DFT results

* clean Ru(0001) compared with amorphous HfO₂ with an OH density of 6.7 nm⁻², initial uptake of trichloro(cyclopentadienyl)hafnium after the inhibitor bis(dimethylamino)dimethylsilane (100 Pa; a full layer wherever it stays), under 10 Pa of precursor: transition-state theory on optB88-vdW//r2SCAN+rVV10 (no better than guessing on published processes) (remark: r2SCAN+rVV10 missed its lab check on sticking probabilities; first steps on ideal surfaces, not a film's selectivity; one patch of a glass that a learned potential made; this approach missed its lab check on selectivity; uptake on HfO2 is rough; uptake on Ru(0001) may be too high) log10 of the ratio of the uptake rate on Ru(0001) to that on HfO₂ at 150 °C -1.7, log10 of the ratio of the uptake rate on Ru(0001) to that on HfO₂ at 250 °C -1.8, log10 of the ratio of the uptake rate on Ru(0001) to that on HfO₂ at 350 °C -2.7